Task: estimate the PBE result for the (110) surface of Nb4PBr in P4mm (9.5 Å film).
Answer: calculated band gap 0.00 eV